Calculated properties

## wurtzite AlN (P63mc), Ca on Al's site next to Ca on Al's site, charge -1, spin 1/2, about Cs symmetry, nucleus: Al with 4 N at 1.84 to 1.91 Å, 2.99 Å from the atom with the most spin
HSE06 results
²⁷Al quadrupolar coupling constant: -4.03 MHz
quadrupole asymmetry parameter: 0.09
site spin magnetisation (Voronoi-cell integration): -0.001 electrons
Np↑ − Np↓ in the atom's PAW sphere: -0.001 electrons